Simulation summary

With r2SCAN, we obtain for Ta3Ga (P4/nmm, tetragonal) a density of 14.52 g/cm³, a cohesive energy of 6.70 eV/atom and a states at Fermi level of 0.94 per eV per atom.

With r2SCAN+rVV10, we obtain for Y4O3(O2)3 (P2/m, monoclinic) a density of 4.98 g/cm³ and a cohesive energy of 6.27 eV/atom.